| compound | symmetry | theory | resistivity at 300 K [μΩ cm] |
|---|---|---|---|
| LaCoSi3 | I4mm | GGA-PBEsol | 27 |